formula; space group; theory; lowest optical phonon at the zone centre (negative if imaginary) [cm⁻¹]
orthorhombic HfTi₂N₂; No. 71; r²SCAN; 153.0